Computed values

* magnesium monoxide (MgO), Sc_{Mg}–Ga_{Mg} center, q = +1, S = 1/2, approximately C_2v symmetry: HSE06 (remark: this charge is never the stable one) total spin population on the Ga atoms 0.41 electrons, total spin population on the Mg atoms 0.07 electrons, total spin population on the O atoms 0.52 electrons, total spin population on the Sc atoms 0.00 electrons
* gallium mononitride (GaN), Ir_{i}, q = 0, S = 1/2, approximate Cs symmetry: DD-PBE0 on HSE06 geometries total spin population on the Ga atoms 0.03 electrons, total spin population on the Ir atoms 0.50 electrons, total spin population on the N atoms 0.47 electrons
* gallium monophosphide (GaP), H_{i}–Zn_{Ga} center, q = -1, S = 1/2, approximate Cs symmetry: r²SCAN on HSE06 geometries (remark: this charge is never the stable one) total spin population on the Ga atoms 0.41 electrons, total spin population on the H atoms 0.20 electrons, total spin population on the P atoms 0.35 electrons, total spin population on the Zn atoms 0.03 electrons
* β-gallium sesquioxide, W_{Ga}, q = 0, S = 3/2, 6-fold coordinated Ga site with a mean O–Ga distance of 2.00 Å, approximate Cs symmetry: PBEsol on HSE06 geometries total spin population on the Ga atoms 0.25 electrons, total spin population on the O atoms 0.78 electrons, total spin population on the W atoms 1.98 electrons
* ordered Hf0.5Zr0.5O2 in Pc, monoclinic, La_{Zr}–Ga_{Hf} center, spin-1/2 center of approximate C1 symmetry in the -1 charge state, polar o-phase, Hf and Zr ordered on alternate (001) planes: r²SCAN on HSE06 geometries (remark: this charge is never the stable one) total spin population on the Ga atoms 0.00 electrons, total spin population on the Hf atoms -0.01 electrons, total spin population on the La atoms 0.02 electrons, total spin population on the O atoms 1.01 electrons, total spin population on the Zr atoms -0.02 electrons
* indium gallium zinc oxide (InGaZnO4) in P2/m, monoclinic, Sn_{Ga}–Li_{Zn} center, row-wise ordering of Ga and Zn, pseudo-C1 defect with charge q = +1 and electron spin S = 1/2: DD-PBE0 on HSE06 geometries total spin population on the Ga atoms -0.02 electrons, total spin population on the In atoms 0.00 electrons, total spin population on the Li atoms 0.00 electrons, total spin population on the O atoms 1.02 electrons, total spin population on the Sn atoms 0.00 electrons, total spin population on the Zn atoms 0.01 electrons
* elemental silicon (Si), S_{Si}–Ga_{Si} center, 0 charge state, S = 1/2, near-C3v symmetry: PBEsol on HSE06 geometries (remark: probably depends on the cell's size) total spin population on the Ga atoms 0.02 electrons, total spin population on the S atoms 0.04 electrons, total spin population on the Si atoms 0.93 electrons